compound & space group & system & functional & remark & ω_max(Γ) [cm^-1] \\
\hline
TaHfC₂ & Cm, no. 8 & - & PET-OMAD-S (machine-learned potential) & without LO-TO splitting & 662 \\
AuCuSn2 & P-3m1 & -2.4% uniaxial strain along [0001] & PBEsol & without LO-TO splitting & 239 \\